Relaxed structures from a DFT study of interstitial H near the interface of HfSiO4 on Si(001)

They can include metastable forms and reference structures, such as a clean host or a free molecule. Learned potentials proposed many of the starting structures, and made any amorphous part.

A periodic cell (H5Hf19O88Si123, charge -1), relaxed in r2SCAN:
235
Lattice="10.8885 0 0 0 10.8885 0 -1.2979 0.0441 32.6726" pbc="T T T"
O 1.197 3.92 0.053
O 3.415 6.914 0.081
O 9.243 1.421 0.168
Si 4.664 5.911 0.424
Si 0.255 5.212 0.466
Si 5.652 10.246 0.463
Si 8.104 2.493 0.646
Si 7.446 8.65 0.627
Si 10.372 0.325 0.665
Si 2.284 2.887 0.751
Si 2.312 8.168 0.82
H 1.317 9.338 1.322
Si 9.326 4.181 1.734
Si 6.483 1.24 1.781
Si 6.414 6.885 1.773
Si 3.833 4.184 1.891
Si 3.908 9.506 1.886
Si 9.213 9.558 1.877
Si 1.061 1.386 2.026
Si 1.101 6.693 2.088
Si 5.18 2.702 3.14
Si 7.869 5.496 3.069
Si 10.553 8.146 3.223
Si 2.505 10.877 3.211
Si 7.87 0.016 3.275
Si 10.598 2.834 3.272
Si 5.174 8.162 3.311
Si 2.505 5.415 3.4
Si 6.562 4.089 4.489
Si 1.095 9.518 4.54
Si 3.802 1.392 4.577
Si 9.238 1.421 4.591
Si 9.172 6.82 4.569
Si 6.528 9.539 4.649
Si 1.08 4.091 4.692
Si 3.834 6.83 4.691
Si 10.63 0.022 5.902
Si 7.885 2.768 5.941
Si 5.22 5.429 5.942
Si 5.153 0.036 5.959
Si 2.447 2.708 5.992
Si 10.567 5.485 5.953
Si 2.428 8.199 5.976
Si 7.872 8.166 5.99
Si 1.078 1.348 7.336
Si 6.528 1.396 7.299
Si 3.826 4.096 7.302
Si 9.241 4.11 7.332
Si 1.056 6.835 7.309
Si 3.793 9.562 7.336
Si 9.27 9.552 7.284
Si 6.529 6.797 7.355
Si 7.893 0.016 8.636
Si 2.444 5.468 8.635
Si 2.437 0.012 8.718
Si -0.283 2.734 8.681
Si 5.179 2.749 8.668
Si 7.895 5.454 8.721
Si -0.28 8.201 8.669
Si 5.151 8.178 8.691
Si 3.831 1.398 10.03
Si 9.219 1.369 10.027
Si 1.109 4.111 10.016
Si 3.771 6.816 10.043
Si 9.259 6.849 10.044
Si 6.548 9.548 10.028
Si 6.514 4.091 10.069
Si 1.071 9.523 10.063
Si 5.191 0.034 11.382
Si 7.853 2.698 11.42
Si 2.498 2.78 11.38
Si -0.248 5.486 11.369
Si 5.142 5.472 11.406
Si 2.425 8.164 11.436
Si 7.891 8.189 11.418
Si -0.314 10.892 11.377
Si 1.108 1.378 12.627
Si 9.251 4.115 12.662
Si 3.837 9.556 12.72
Si 6.492 1.352 12.847
Si 3.832 4.121 12.826
Si 1.071 6.802 12.826
Si 6.498 6.832 12.764
Si 9.235 9.556 12.801
Si -0.224 2.756 13.926
Si 2.445 0.041 14.003
Si 7.858 5.402 14.042
Si 5.174 8.246 14.144
Si 5.156 2.745 14.24
Si 2.472 5.474 14.206
Si -0.318 8.172 14.168
Si 7.853 10.862 14.212
Si 9.323 1.45 15.292
Si 1.058 4.036 15.42
Si 9.09 6.822 15.437
Si 1.156 9.566 15.403
Si 3.669 1.38 15.507
Si 6.606 4.075 15.575
Si 3.86 6.872 15.553
Si 6.525 9.496 15.691
Si -0.125 0.197 16.606
Si -0.496 5.3 16.586
Si 5.627 5.874 16.716
Si 8.361 2.966 16.791
Si 2.739 8.528 16.825
Si 4.899 10.792 16.827
Si 2.016 2.446 16.889
Si 7.323 7.544 16.893
O 9.365 4.2 17.254
O 0.902 1.276 17.378
O 3.851 9.642 17.532
H 9.983 10.337 17.622
O 0.325 6.178 17.678
O 5.354 0.826 18.112
O 8.201 2.037 18.093
H 5.254 5.518 18.107
O 2.07 8.21 18.287
O 2.379 2.985 18.372
O 7.625 7.536 18.508
Hf 0.577 7.168 19.316
O 3.145 0.645 19.619
Si 4.777 1.003 19.608
O -0.318 0.452 19.831
O 9.908 8.564 19.77
Hf 3.191 9.418 19.895
Hf 8.833 1.72 19.951
Hf 1.511 2.099 19.98
O 9.806 5.887 20.008
O -0.119 3.266 20.145
O 4.15 7.732 20.088
O 5.084 2.448 20.238
O 7.504 0.384 20.294
O 4.329 5.044 20.256
O 1.941 6.253 20.328
O 1.265 9.218 20.343
O 8.315 3.638 20.433
Hf 8.232 7.288 20.374
Si -0.236 9.845 20.506
O 5.196 10.538 20.469
Si 9.703 4.388 20.718
Si 3.513 6.37 20.738
Si 4.236 3.619 21.019
O 2.693 3.173 21.094
O 7.595 8.991 21.274
Si 6.616 10.366 21.442
O 7.036 6.224 21.659
O 1.382 0.95 21.879
O 3.167 9.767 22.049
O 9.327 1.666 22.09
O -0.636 9.908 22.066
O 9.939 4.729 22.294
O 3.622 6.572 22.317
O 9.288 7.362 22.346
O 4.893 3.881 22.511
O 6.906 0.584 22.644
O 5.732 9.251 22.602
Si 2.662 0.302 22.712
O 3.828 1.362 22.919
Si 8.018 1.68 23.111
Si 9.651 6.035 23.222
Hf 7.342 8.01 23.203
Hf -0.187 0.395 23.317
Hf 6.539 5.041 23.346
Hf 4.128 8.199 23.327
O 7.345 3.126 23.36
O 5.731 6.975 23.907
O 2.083 7.994 24.015
O 8.242 5.91 24.059
O 1.845 10.902 24.095
Hf 4.552 2.687 24.22
O 0.043 6.184 24.169
O 8.904 1.012 24.339
O 7.827 9.172 24.644
Si 1.338 6.823 24.877
O -0.247 10.023 24.94
O 5.66 1.306 25.023
O 3.985 9.225 25.15
O 5.61 4.382 25.172
O 2.432 5.666 25.208
O 2.982 3.117 25.332
Hf 1.758 9.433 25.728
Hf 8.858 10.341 25.796
Si 2.504 4.396 26.214
O 0.95 7.686 26.189
Si 5.899 1.099 26.589
Si 4.527 9.263 26.686
O 7.444 0.708 26.917
O -1.058 1.192 26.924
O 1.042 4.291 26.928
O 5.641 8.145 27.046
O 5.076 10.716 27.092
Hf 5.685 4.421 27.239
O 1.225 10.69 27.155
O 5.579 2.492 27.304
O 3.567 4.618 27.445
O 8.968 9.157 27.366
O 3.144 9.106 27.491
O 7.606 4.69 27.747
Si 0.214 0.802 27.789
O 1.126 2.036 28.39
O 5.177 6.146 28.649
Si 5.8 7.649 28.612
Hf 8.413 1.101 28.684
Hf 0.582 4.107 28.784
O 9.55 3.179 28.894
Si 8.489 8.871 28.878
Si 8.632 4.576 28.999
O 7.388 7.667 28.97
O -0.579 0.286 29.134
O 3.53 0.871 29.054
O -0.942 5.582 29.061
O 7.858 10.251 29.438
Si 2.299 1.712 29.582
O 5.229 3.817 29.562
O 1.609 5.724 29.622
O 4.92 8.588 29.563
Hf 3.652 5.066 29.725
Hf 3.37 9.81 29.694
O 7.141 2.058 29.768
O -1.062 8.485 29.764
O 2.393 3.324 29.901
O 1.655 8.819 29.905
O 7.707 4.527 30.338
Si 6.527 3.381 30.438
Hf 0.192 7.018 30.455
O 1.567 0.69 30.609
Hf 0.186 10.104 30.717
O 3.879 5.483 31.595
O 3.872 10.29 31.577
O -0.974 6.078 31.727
H 6.578 8.283 31.933
O 6.1 3.167 31.971
O 0.333 8.431 31.963
O -1.095 10.846 31.951
H 1.716 2.239 32.341

A periodic cell (H5Hf19O88Si123, net moment 1 μB), relaxed in r2SCAN:
235
Lattice="10.8885 0 0 0 10.8885 0 -1.2979 0.0441 32.6726" pbc="T T T"
O 9.247 1.411 0.136
O 3.588 6.825 0.08
Si 0.344 5.06 0.383
Si 4.819 5.776 0.429
Si 5.623 10.245 0.448
Si 8.122 2.499 0.627
Si 7.441 8.658 0.634
Si 10.355 0.336 0.694
Si 2.32 2.791 0.726
Si 2.525 7.926 0.706
H 10.518 6.811 1.143
Si 9.385 4.16 1.719
Si 6.474 1.257 1.758
Si 6.459 6.868 1.781
Si 3.807 4.157 1.879
Si 3.831 9.518 1.854
Si 9.193 9.578 1.907
Si 0.988 6.771 1.994
Si 1.048 1.389 2.06
Si 5.182 2.713 3.139
Si 7.929 5.498 3.057
Si 2.479 10.882 3.248
Si 7.844 0.042 3.278
Si 10.586 2.823 3.297
Si 2.446 5.435 3.343
Si 5.124 8.143 3.273
Si 10.575 8.247 3.302
Si 6.576 4.107 4.476
Si 3.814 1.402 4.575
Si 9.215 1.427 4.611
Si 9.197 6.832 4.568
Si 6.493 9.537 4.614
Si 1.101 9.569 4.633
Si 1.068 4.107 4.683
Si 3.787 6.832 4.669
Si 10.607 0.061 5.949
Si 5.206 5.441 5.916
Si 5.147 0.034 5.959
Si 2.446 2.725 5.979
Si 7.872 2.786 5.951
Si 10.573 5.499 5.965
Si 2.431 8.203 6.006
Si 7.858 8.178 5.963
Si 6.519 1.403 7.3
Si 3.827 4.106 7.293
Si 9.233 4.127 7.336
Si 1.052 6.842 7.328
Si 6.516 6.811 7.337
Si 9.247 9.558 7.287
Si 1.073 1.385 7.351
Si 3.795 9.572 7.35
Si 7.882 0.027 8.643
Si 2.446 5.473 8.641
Si 2.43 0.029 8.719
Si -0.289 2.761 8.695
Si 5.171 2.757 8.667
Si 7.881 5.471 8.716
Si -0.295 8.211 8.672
Si 5.154 8.189 8.696
Si 3.824 1.41 10.034
Si 9.214 1.38 10.029
Si 1.106 4.127 10.028
Si 3.77 6.825 10.044
Si 9.247 6.86 10.047
Si 6.543 9.559 10.037
Si 6.507 4.101 10.066
Si 1.061 9.537 10.06
Si -0.32 0.015 11.38
Si 5.183 0.045 11.386
Si 7.846 2.71 11.42
Si 2.492 2.789 11.387
Si -0.256 5.5 11.373
Si 5.138 5.479 11.409
Si 2.418 8.175 11.432
Si 7.886 8.2 11.425
Si 1.102 1.387 12.632
Si 9.246 4.123 12.663
Si 3.829 9.565 12.72
Si 6.486 1.364 12.849
Si 3.828 4.13 12.83
Si 1.065 6.815 12.827
Si 6.493 6.838 12.767
Si 9.231 9.567 12.805
Si -0.231 2.764 13.93
Si 2.439 0.049 14.007
Si 7.852 5.408 14.045
Si 5.167 8.253 14.143
Si 5.151 2.754 14.244
Si 2.465 5.483 14.206
Si -0.323 8.183 14.171
Si 7.847 10.873 14.213
Si 9.317 1.458 15.296
Si 1.053 4.043 15.421
Si 9.086 6.83 15.436
Si 1.15 9.574 15.407
Si 3.665 1.386 15.509
Si 6.602 4.082 15.579
Si 3.854 6.879 15.551
Si 6.521 9.502 15.688
Si -0.131 0.204 16.612
Si -0.501 5.309 16.586
Si 5.621 5.883 16.717
Si 8.357 2.974 16.798
Si 2.735 8.533 16.825
Si 4.896 10.795 16.826
Si 2.012 2.452 16.891
Si 7.319 7.551 16.891
O 9.359 4.21 17.255
O 0.897 1.283 17.381
O 3.848 9.645 17.528
H 9.977 10.344 17.627
O 0.322 6.188 17.674
O 5.356 0.823 18.113
O 8.202 2.047 18.103
H 5.246 5.529 18.108
O 2.07 8.214 18.288
O 2.378 2.989 18.374
O 7.626 7.542 18.504
Hf 0.577 7.171 19.316
O 3.146 0.645 19.62
Si 4.779 1.001 19.608
O -0.318 0.454 19.84
O 9.907 8.567 19.774
Hf 3.19 9.418 19.894
Hf 8.833 1.725 19.958
Hf 1.511 2.099 19.979
O 9.807 5.888 20.009
O -0.121 3.263 20.146
O 4.15 7.734 20.089
O 5.086 2.449 20.231
O 4.328 5.048 20.249
O 7.505 0.388 20.302
O 1.94 6.253 20.326
O 1.264 9.218 20.347
Hf 8.238 7.292 20.367
O 8.317 3.64 20.451
Si -0.235 9.846 20.511
O 5.196 10.538 20.473
Si 9.708 4.391 20.722
Si 3.511 6.371 20.735
Si 4.236 3.621 21.007
O 2.696 3.17 21.094
O 7.595 8.989 21.275
Si 6.617 10.364 21.443
O 7.041 6.226 21.658
O 1.383 0.949 21.888
O 9.331 1.663 22.108
O 3.165 9.758 22.054
O -0.633 9.906 22.073
O 9.955 4.732 22.297
O 3.618 6.571 22.316
O 9.291 7.362 22.352
O 4.9 3.883 22.497
O 5.732 9.245 22.609
Si 2.664 0.294 22.715
O 6.911 0.571 22.655
O 3.836 1.349 22.915
Si 8.018 1.669 23.124
Si 9.658 6.035 23.226
Hf 7.342 8.004 23.198
Hf -0.184 0.396 23.317
Hf 6.549 5.041 23.327
Hf 4.127 8.191 23.326
O 7.334 3.111 23.369
O 5.733 6.965 23.903
O 2.078 7.991 24.023
O 8.246 5.899 24.057
O 1.851 10.901 24.105
Hf 4.577 2.678 24.192
O 0.042 6.181 24.187
O 8.903 0.994 24.353
O 7.838 9.14 24.664
Si 1.344 6.814 24.885
O 5.685 1.307 25.013
O -0.233 10.018 24.954
O 5.621 4.382 25.164
O 2.445 5.66 25.213
O 3.973 9.211 25.165
O 3.014 3.106 25.319
Hf 1.745 9.429 25.726
Hf 8.865 10.317 25.798
Si 2.532 4.38 26.202
O 0.967 7.674 26.206
Si 5.916 1.098 26.576
Si 4.532 9.271 26.69
O 7.449 0.671 26.917
O -1.051 1.175 26.946
O 1.073 4.262 26.925
O 5.662 8.173 27.062
O 5.056 10.738 27.077
Hf 5.718 4.423 27.205
O 1.204 10.621 27.223
O 5.642 2.494 27.306
O 3.594 4.594 27.441
O 8.986 9.165 27.403
O 3.165 9.099 27.524
O 7.635 4.724 27.722
Si 0.212 0.775 27.819
O 1.141 2.011 28.393
O 5.189 6.145 28.632
Si 5.804 7.652 28.618
Hf 8.41 1.098 28.674
Hf 0.61 4.09 28.773
O 9.577 3.213 28.869
Si 8.477 8.886 28.902
Si 8.663 4.609 28.966
O -0.906 5.62 29.027
O 7.387 7.674 28.997
O 3.552 0.845 29.065
O -0.591 0.305 29.183
O 5.273 3.813 29.546
O 7.844 10.265 29.461
Si 2.318 1.691 29.576
O 1.651 5.72 29.592
O 4.912 8.567 29.586
Hf 3.692 5.038 29.69
Hf 3.353 9.777 29.664
O 7.193 2.08 29.793
O -1.085 8.5 29.819
O 2.415 3.303 29.898
O 1.62 8.766 29.911
O 7.748 4.565 30.318
Si 6.573 3.412 30.429
Hf 0.221 7.015 30.355
O 1.581 0.654 30.594
Hf 0.189 10.093 30.733
O 3.968 5.395 31.582
O 3.847 10.251 31.568
O -0.779 5.989 31.691
H 6.577 8.316 31.935
O 6.143 3.211 31.966
O 0.399 8.418 32.031
O -1.031 10.782 32.055
H 1.824 2.067 32.422
O -0.065 3.782 32.581

A periodic cell (H5Hf19O88Si123, net moment 1 μB), relaxed in r2SCAN:
235
Lattice="10.8885 0 0 0 10.8885 0 -1.2979 0.0441 32.6726" pbc="T T T"
O 1.179 3.92 0.075
O 3.567 6.813 0.062
O 9.22 1.415 0.161
Si 4.799 5.768 0.431
H 10.14 8.347 0.375
Si 0.257 5.233 0.455
Si 5.58 10.265 0.455
Si 10.372 0.36 0.647
Si 8.095 2.509 0.628
Si 7.326 8.642 0.599
Si 2.256 2.862 0.744
Si 2.534 7.931 0.724
Si 9.45 9.215 1.412
Si 6.463 1.247 1.748
Si 9.318 4.193 1.724
Si 6.41 6.862 1.802
Si 3.831 4.13 1.885
Si 3.815 9.531 1.864
Si 1.02 1.408 2.059
Si 1.111 6.714 2.079
Si 7.871 5.488 3.083
Si 5.179 2.683 3.152
Si 10.551 8.153 3.234
Si 2.443 10.881 3.24
Si 7.805 0.051 3.276
Si 10.564 2.853 3.286
Si 5.097 8.144 3.285
Si 2.513 5.407 3.381
Si 6.552 4.083 4.496
Si 3.796 1.378 4.575
Si 9.216 1.411 4.583
Si 9.173 6.809 4.567
Si 1.058 9.521 4.575
Si 6.498 9.516 4.604
Si 1.072 4.097 4.684
Si 3.807 6.817 4.703
Si 10.598 0.029 5.919
Si 7.866 2.759 5.946
Si 5.209 5.424 5.946
Si 5.141 0.016 5.951
Si 2.433 2.703 5.982
Si 10.566 5.484 5.959
Si 2.404 8.188 5.987
Si 7.854 8.162 5.966
Si 1.062 1.352 7.337
Si 6.509 1.385 7.295
Si 3.812 4.088 7.299
Si 9.23 4.106 7.329
Si 1.038 6.83 7.324
Si 6.52 6.795 7.349
Si 9.238 9.548 7.281
Si 3.778 9.552 7.336
Si 7.871 0.011 8.64
Si 2.432 5.46 8.639
Si -0.296 2.735 8.684
Si 5.162 2.741 8.665
Si 7.884 5.452 8.717
Si -0.305 8.2 8.668
Si 5.14 8.173 8.689
Si 2.422 10.899 8.712
Si 3.815 1.393 10.03
Si 9.205 1.365 10.025
Si 1.095 4.107 10.021
Si 3.76 6.81 10.041
Si 9.244 6.845 10.047
Si 6.531 9.543 10.032
Si 6.501 4.086 10.063
Si 1.054 9.521 10.057
Si 5.175 0.031 11.382
Si 7.84 2.695 11.417
Si 2.485 2.775 11.382
Si -0.261 5.484 11.37
Si 5.132 5.465 11.404
Si 2.411 8.16 11.43
Si 7.877 8.185 11.42
Si -0.326 10.89 11.375
Si 1.095 1.374 12.628
Si 9.239 4.111 12.661
Si 3.822 9.552 12.717
Si 6.479 1.35 12.845
Si 3.822 4.117 12.825
Si 1.061 6.8 12.824
Si 6.486 6.826 12.764
Si 9.223 9.553 12.799
Si -0.236 2.753 13.926
Si 2.433 0.037 14.003
Si 7.847 5.397 14.042
Si 5.161 8.242 14.14
Si 5.146 2.743 14.239
Si 2.462 5.472 14.204
Si -0.329 8.171 14.165
Si 7.842 10.861 14.209
Si 9.311 1.447 15.292
Si 1.048 4.034 15.417
Si 9.081 6.819 15.432
Si 1.144 9.562 15.402
Si 3.66 1.377 15.503
Si 6.597 4.072 15.576
Si 3.85 6.869 15.55
Si 6.515 9.492 15.685
Si -0.136 0.193 16.606
Si -0.504 5.301 16.584
Si 5.618 5.873 16.715
Si 8.354 2.966 16.794
Si 2.731 8.526 16.822
Si 4.892 10.789 16.823
Si 2.007 2.442 16.886
Si 7.316 7.542 16.889
O 9.356 4.202 17.25
O 0.894 1.272 17.37
O 3.844 9.64 17.524
H 9.973 10.335 17.623
O 0.319 6.181 17.672
O 5.352 0.82 18.107
O 8.2 2.039 18.098
H 5.244 5.517 18.106
O 2.066 8.209 18.285
O 2.372 2.982 18.367
O 7.624 7.538 18.502
Hf 0.576 7.165 19.313
O 3.146 0.644 19.618
Si 4.779 1.001 19.604
O -0.315 0.452 19.835
O 9.908 8.565 19.77
Hf 3.189 9.417 19.891
Hf 8.835 1.723 19.954
Hf 1.512 2.1 19.98
O 9.805 5.886 20.007
O -0.12 3.264 20.145
O 4.15 7.733 20.085
O 5.087 2.448 20.228
O 4.331 5.047 20.248
O 7.508 0.386 20.298
O 1.941 6.25 20.323
O 1.266 9.215 20.345
O 8.317 3.638 20.445
Hf 8.237 7.292 20.367
Si -0.234 9.844 20.507
O 5.198 10.538 20.469
Si 9.707 4.389 20.72
Si 3.513 6.37 20.733
Si 4.24 3.62 21.007
O 2.698 3.171 21.091
O 7.596 8.991 21.274
Si 6.618 10.365 21.44
O 7.042 6.227 21.656
O 1.385 0.951 21.884
O 3.169 9.764 22.05
O 9.332 1.663 22.102
O -0.632 9.907 22.069
O 9.951 4.732 22.295
O 3.62 6.572 22.313
O 9.293 7.363 22.348
O 4.901 3.883 22.499
O 6.91 0.577 22.648
O 5.735 9.249 22.607
Si 2.666 0.298 22.712
O 3.834 1.356 22.92
Si 8.019 1.673 23.117
Si 9.659 6.037 23.222
Hf 7.345 8.008 23.199
Hf -0.184 0.397 23.313
Hf 6.551 5.043 23.328
Hf 4.13 8.194 23.321
O 7.341 3.118 23.364
O 5.735 6.97 23.901
O 2.078 7.999 24.011
O 8.248 5.905 24.057
O 1.851 10.904 24.099
Hf 4.573 2.686 24.198
O 0.046 6.183 24.18
O 8.903 0.998 24.347
O 7.839 9.147 24.664
Si 1.346 6.822 24.874
O 5.69 1.318 25.012
O -0.234 10.022 24.951
O 5.625 4.388 25.166
O 2.453 5.672 25.199
O 3.976 9.211 25.159
O 3.013 3.119 25.33
Hf 1.752 9.434 25.719
Hf 8.866 10.328 25.796
Si 2.536 4.402 26.201
O 0.971 7.68 26.197
Si 5.921 1.106 26.576
Si 4.536 9.272 26.684
O 7.458 0.693 26.919
O -1.043 1.196 26.931
O 1.075 4.3 26.926
O 5.66 8.166 27.058
O 5.077 10.732 27.067
Hf 5.72 4.431 27.211
O 1.223 10.649 27.198
O 5.632 2.503 27.301
O 3.598 4.624 27.439
O 8.988 9.183 27.406
O 3.166 9.111 27.515
O 7.636 4.729 27.737
Si 0.225 0.796 27.794
O 1.154 2.035 28.367
Si 5.807 7.668 28.621
Hf 8.427 1.115 28.672
O 5.194 6.161 28.652
Hf 0.613 4.111 28.773
O 9.583 3.221 28.881
Si 8.485 8.906 28.908
O 3.579 0.866 29.03
Si 8.661 4.615 28.985
O 7.391 7.697 29.001
O -0.909 5.626 29.056
O -0.568 0.316 29.157
Si 2.343 1.71 29.537
O 5.266 3.822 29.538
O 7.863 10.286 29.472
O 1.636 5.729 29.63
O 4.914 8.598 29.574
Hf 3.692 5.059 29.695
Hf 3.352 9.803 29.657
O 7.191 2.089 29.779
O -1.074 8.522 29.823
O 2.425 3.318 29.878
O 1.63 8.77 29.915
O 7.739 4.564 30.331
Si 6.563 3.413 30.424
Hf 0.204 7.035 30.394
O 1.621 0.657 30.55
Hf 0.213 10.12 30.718
O 3.971 5.39 31.59
O 3.83 10.274 31.567
O -0.902 6.102 31.723
H 6.285 8.252 31.869
O -0.969 0.067 31.984
O 6.119 3.199 31.955
O 0.413 8.465 32.058
H 1.644 2.195 32.317

A periodic cell (H5Hf19O88Si123, charge -1), relaxed in r2SCAN:
235
Lattice="10.8885 0 0 0 10.8885 0 -1.2979 0.0441 32.6726" pbc="T T T"
O 9.249 1.452 0.146
O 1.22 3.965 0.078
O 3.599 6.853 0.069
Si 7.515 8.649 0.369
Si 0.257 5.245 0.469
Si 4.859 5.837 0.457
Si 5.693 10.212 0.456
Si 8.1 2.515 0.635
Si 10.332 0.346 0.705
Si 2.563 7.961 0.739
Si 2.296 2.916 0.769
Si 9.322 4.212 1.731
Si 6.495 7.014 1.746
Si 6.47 1.255 1.763
Si 3.855 9.579 1.849
Si 9.12 9.571 1.85
Si 3.859 4.202 1.911
Si 1.035 1.436 2.042
Si 1.1 6.767 2.063
Si 5.201 2.725 3.147
Si 7.867 5.556 3.053
Si 2.463 0.026 3.227
Si 10.537 8.228 3.201
Si 7.862 0.057 3.268
Si 10.572 2.871 3.288
Si 5.125 8.18 3.265
Si 2.504 5.468 3.388
Si 6.564 4.143 4.484
Si 9.187 6.854 4.547
Si 3.805 1.423 4.567
Si 9.209 1.462 4.605
Si 1.066 9.561 4.562
Si 6.494 9.57 4.604
Si 1.073 4.135 4.678
Si 3.817 6.877 4.697
Si 5.144 0.06 5.95
Si 10.603 0.069 5.914
Si 7.872 2.822 5.948
Si 5.211 5.47 5.936
Si 2.44 2.744 5.975
Si 10.567 5.527 5.95
Si 2.409 8.236 5.984
Si 7.857 8.205 5.951
Si 1.068 1.391 7.331
Si 6.513 1.435 7.291
Si 3.817 4.131 7.292
Si 9.231 4.158 7.332
Si 6.525 6.839 7.34
Si 1.042 6.874 7.316
Si 3.782 9.599 7.335
Si 9.242 9.587 7.276
Si 7.875 0.053 8.633
Si 2.435 5.502 8.632
Si 2.426 0.053 8.713
Si -0.293 2.777 8.678
Si 5.165 2.783 8.663
Si 7.884 5.498 8.72
Si -0.304 8.239 8.666
Si 5.145 8.214 8.684
Si 3.818 1.435 10.03
Si 9.208 1.404 10.021
Si 1.099 4.147 10.016
Si 3.764 6.849 10.036
Si 9.245 6.888 10.048
Si 6.534 9.585 10.027
Si 6.503 4.127 10.063
Si 1.056 9.56 10.055
Si -0.325 0.038 11.374
Si 5.177 0.069 11.381
Si 7.842 2.733 11.415
Si 2.486 2.814 11.382
Si -0.26 5.521 11.368
Si 5.132 5.503 11.404
Si 2.413 8.197 11.427
Si 7.878 8.226 11.42
Si 1.097 1.41 12.628
Si 9.241 4.146 12.66
Si 3.824 9.588 12.717
Si 6.481 1.386 12.845
Si 3.822 4.153 12.826
Si 1.062 6.835 12.823
Si 6.487 6.862 12.763
Si 9.224 9.591 12.8
Si -0.236 2.786 13.928
Si 2.433 0.071 14.004
Si 7.847 5.43 14.042
Si 5.162 8.276 14.141
Si 5.146 2.775 14.241
Si 2.461 5.505 14.205
Si -0.329 8.204 14.165
Si 7.842 10.895 14.212
Si 9.313 1.479 15.295
Si 1.05 4.063 15.422
Si 9.082 6.85 15.434
Si 1.146 9.594 15.405
Si 3.661 1.406 15.508
Si 6.598 4.102 15.578
Si 3.85 6.901 15.55
Si 6.517 9.523 15.689
Si -0.135 0.224 16.609
Si -0.506 5.328 16.584
Si 5.618 5.904 16.715
Si 8.354 2.993 16.799
Si 2.73 8.553 16.825
Si 4.891 10.815 16.826
Si 2.008 2.47 16.893
Si 7.317 7.57 16.892
O 9.355 4.231 17.257
O 0.892 1.301 17.382
O 3.843 9.665 17.532
H 9.971 10.366 17.625
O 0.317 6.206 17.675
O 5.351 0.842 18.115
O 8.203 2.065 18.104
H 5.244 5.55 18.107
O 2.067 8.231 18.289
O 2.375 3.002 18.378
O 7.623 7.556 18.507
Hf 0.576 7.184 19.317
O 3.144 0.659 19.625
Si 4.777 1.016 19.612
O -0.317 0.465 19.841
O 9.908 8.579 19.775
Hf 3.19 9.431 19.897
Hf 8.833 1.736 19.96
Hf 1.51 2.111 19.984
O 9.806 5.899 20.01
O -0.122 3.276 20.148
O 4.149 7.745 20.088
O 5.084 2.461 20.24
O 7.505 0.398 20.3
O 4.329 5.057 20.258
O 1.941 6.264 20.324
O 8.315 3.652 20.449
Hf 8.233 7.301 20.371
O 1.265 9.229 20.351
Si -0.236 9.857 20.514
O 5.196 10.55 20.472
Si 9.705 4.402 20.722
Si 3.512 6.383 20.738
Si 4.235 3.632 21.02
O 2.693 3.184 21.098
O 7.595 9.002 21.275
Si 6.617 10.375 21.444
O 7.04 6.236 21.659
O 1.383 0.96 21.891
O 9.331 1.674 22.105
O 3.168 9.776 22.055
O -0.634 9.917 22.074
O 9.95 4.743 22.297
O 3.617 6.586 22.317
O 9.29 7.373 22.349
O 4.898 3.892 22.51
O 5.734 9.259 22.607
Si 2.665 0.311 22.721
O 6.912 0.585 22.652
O 3.832 1.37 22.919
Si 8.021 1.68 23.125
Si 9.656 6.047 23.224
Hf 7.342 8.016 23.202
Hf -0.183 0.401 23.328
Hf 6.545 5.048 23.344
Hf 4.128 8.207 23.331
O 7.341 3.123 23.373
O 5.733 6.978 23.904
O 2.084 8.003 24.023
O 8.246 5.914 24.059
O 1.853 10.911 24.108
Hf 4.57 2.69 24.216
O 0.043 6.196 24.178
O 8.906 1.004 24.352
O 7.839 9.155 24.66
Si 1.343 6.828 24.882
O 5.669 1.299 25.015
O -0.236 10.023 24.951
O 5.617 4.392 25.168
O 2.439 5.669 25.204
O 3.989 9.223 25.161
O 3 3.121 25.329
Hf 1.763 9.435 25.742
Hf 8.869 10.325 25.809
Si 2.523 4.4 26.21
O 0.96 7.684 26.2
Si 5.908 1.097 26.581
Si 4.529 9.268 26.698
O 7.448 0.689 26.913
O -1.05 1.175 26.944
O 1.063 4.29 26.93
O 5.654 8.162 27.063
O 5.064 10.73 27.092
Hf 5.704 4.429 27.233
O 1.213 10.656 27.199
O 5.608 2.499 27.289
O 3.585 4.626 27.44
O 8.987 9.166 27.404
O 3.146 9.101 27.501
O 7.63 4.716 27.719
Si 0.216 0.789 27.821
O 1.137 2.029 28.396
Si 5.806 7.657 28.628
Hf 8.414 1.094 28.678
O 5.189 6.152 28.652
Hf 0.606 4.11 28.784
O 9.579 3.199 28.864
Si 8.483 8.886 28.91
Si 8.658 4.591 28.967
O 7.393 7.674 28.988
O 3.535 0.857 29.072
O -0.918 5.606 29.052
O -0.58 0.301 29.178
O 5.255 3.817 29.529
O 7.846 10.265 29.454
Si 2.31 1.711 29.589
O 1.626 5.733 29.638
O 4.909 8.588 29.571
Hf 3.68 5.062 29.726
Hf 3.36 9.799 29.716
O 7.15 2.055 29.756
O -1.076 8.512 29.824
O 2.411 3.325 29.895
O 1.624 8.797 29.936
O 7.739 4.512 30.303
Si 6.546 3.384 30.416
Hf 0.192 7.036 30.424
O 1.563 0.701 30.62
Hf 0.194 10.12 30.764
O 3.968 5.409 31.598
O 3.819 10.281 31.588
O -0.937 6.105 31.723
O 6.113 3.181 31.947
O -1.052 10.817 32.047
O 0.403 8.445 32.067
H 6.941 5.664 32.206
H 6.822 6.403 32.166
H 1.707 2.259 32.351
